Simulation summary

compound	case	method	remark	segregation energy relative to the equivalent site in bulk RuAl (negative if bound), most stable site [eV]
interstitial B at the Σ5 (210)[001] symmetric tilt grain boundary in CsCl-type RuAl	0.84 solute atoms per nm²	RPBE	not checked against measurements	-1.15